decomposition of surface-bound SiH3N(CH3)2 to surface-bound SiH2N(CH3)2 and H on Si-terminated IrSi(011) (b < a < c) bearing an Si precoverage of 7.6 per nm², 1.57 nm² cell; rev-vdW-DF2 (remark: this method missed its lab check on clean surfaces' barriers; the clean surface's value is doubtful); E_TS(covered) − E_TS(clean), both relative to the gas phase 0.72 eV
SiHCl3* on C6H6-precovered Si-terminated t-MoSi2(112) (1.8 C6H6 per nm²), 1.65 nm² cell; optB88-vdW//rev-vdW-DF2 (remark: the same calculation in rev-vdW-DF2 missed its lab check on clean surfaces); chemisorption or physisorption energy (negative if bound) -0.75 eV
clean Si(001)-(2×1) surface, band of the Ge-H stretch of GeH2 bonded to Ge (the lower in wavenumber of 2 such; one mode per cell) at the reacting site after the step Ge2H6(g) → Ge2H5* + H* (at the two atoms of one dimer (bare Si and bare Ge)), 2.4 nm² cell; rev-vdW-DF2 (remark: the product may have lower forms); mean bond distance of the stretching bonds 1.549 Å
4H-silicon carbide, S–vacancy pair moving on the Si sublattice, path: the lowest for long-range travel within one plane, charge +1; HSE (remark: a rival form or path lies close; not checked against measurements); ΔV_m (> 0 if the migration barrier rises under compression) 8.0 Å3